First-principles data

formula	symmetry	method	ΔH_mix relative to BAs (P63mc) and GaAs (P63mc) [meV per atom]
trigonal Ga5BAs6	P31m	PBEsol	47.43